First-principles data

## Pd4Ag5 in I4/mmm
DFT (r2SCAN) results
energy of formation: -0.07 eV per atom

## Al3CuSc6 in P21/m
DFT (r2SCAN) results
energy of formation: -0.33 eV per atom

## BiSb3Se6 in P21/m
r2SCAN+rVV10 results
energy of formation: -0.32 eV per atom

## MgBC in P-6m2, nonmagnetic calculation
DFT (r2SCAN) results
energy of formation: -0.01 eV per atom